Within r²SCAN+D3(BJ), In3AuP2Se2 (space group P-4m2) is found to have a theoretical VBM–CBM gap of 0.00 eV.
Within SOGGA11, ordered Cs1.5K0.5AgP (space group Pm) (remark: doubtful) is found to have an average ε_∞ of 6.088 and a zero-frequency electronic refractive index (directional average) of 2.467.
ZnO (space group P3m1) (+1.2% biaxial strain in the (0001) plane) was studied in r2SCAN, where its strain-induced change in total energy equals 2.552 meV atom⁻¹ and its half-trace of the in-plane stress tensor (compression negative) equals 2.875 GPa.
CuScSe2 (space group C2/m) was studied in HSE06, where its theoretical VBM–CBM gap equals 1.63 eV.
K2FrF3 (space group P-3m1) (+2.4% uniaxial strain along [0001], other dimensions held) was studied in r2SCAN (remark: without LO-TO splitting), where its highest phonon wavenumber at q = 0 (without LO–TO splitting) equals 266 1/cm.
Within HSE06, ordered Pb2CdS1.5Se1.5 (space group C2/m) (+0.75% uniaxial strain along [010]) is found to have a lowest q = 0 optical phonon frequency ν_opt (minus sign if imaginary) of -49.39 1/cm.
Within PBEsol+DMFT, WVS2Se2 (space group Cm) is found to have a max. long-lived d moment (PM state) of 0.328 Bohr magnetons, a max. instantaneous d moment of 1.826 Bohr magnetons and a mass enhancement m*/m of 1.230.
Within PET-OMat-S (machine-learned potential), CsMgSbBr6 (space group P312) (at 6 GPa) is found to have a lowest q = 0 optical phonon frequency ν_opt (minus sign if imaginary) of -44.10 1/cm.
Ga2Ir2Sc (space group I4/mmm) was studied in HSE06, where its mean atomic volume equals 16.9 Å3/atom.
YLuO4 (space group Cm) was studied in PBEsol, where its unit-cell edge length a equals 6.753 Å, its cell parameter along the b axis equals 3.631 Å, its lattice constant c equals 6.051 Å, its D_calc equals 7.378 g/cm³, its average nearest-neighbor distance equals 1.964 Å and its conventional unit cell angle β equals 95.90 degrees.
Within HSE06, AlZn2NaSe3S (space group Cm) is found to have a theoretical VBM–CBM gap of 2.81 eV.
Zr2InC MAX phase (space group P63/mmc) was studied in r2SCAN, where its unit-cell edge length a equals 3.363 Å, its lattice constant c equals 15.04 Å, its D_calc equals 6.976 g/cm³ and its average nearest-neighbor distance equals 2.522 Å. Measurements on it find a = 3.34, c = 14.91 Å (MAX phase) and a density of 7.1 g/cm³.
Within r2SCAN, MnKS2 (space group I-4m2) (remark: not the ground state; without LO-TO splitting) is found to have a highest phonon wavenumber at q = 0 (without LO–TO splitting) of 325 1/cm.
ZrTa5Al3C3 (space group Cm) was studied in rev-vdW-DF2, where its average DOS within approximately ±0.4 eV of the Fermi level equals 0.300 states/eV per atom.
Within HISS, LuScB4 (space group Pmmm) (remark: doubtful) is found to have a highest Gamma-point phonon wavenumber of the calculated cell of 837.2 1/cm.
ZnMnLa6N2 (space group I4/mmm) (+1.2% biaxial strain in the (110) plane) was studied in HSE06, where its theoretical VBM–CBM gap equals 0.00 eV.